DFT results

HSE06 hybrid DFT run on Si₃N₄ (Pbam) finished: theoretical band gap = 4.7 eV [measured: Si3N4 (amorphous): band gap = 5.0 eV (stoichiometric)]
GW (G0W0 from r²SCAN) run on Ag₃AsSe₃ (R3c) finished: theoretical band gap = 1.4 eV
r2SCAN meta-GGA run on Ti₃PdPt₂Sn₃ (P3m1) finished: theoretical band gap = 0.9 eV
HSE06 hybrid DFT run on NaMn₂PO (P4mm) finished: theoretical band gap = 0.8 eV
HSE06 hybrid DFT run on RbYW2O8 (P-3m1) finished: theoretical band gap = 6.2 eV
HSE06 hybrid DFT run on LiLa2SbN4 (I-4) finished: theoretical band gap = 3.0 eV
HSE06 hybrid DFT run on LiCoO₂ (Fd-3m) finished: theoretical band gap = 4.4 eV
DFT (PBE) run on CePt₄B (P6/mmm) finished: theoretical band gap = 0.0 eV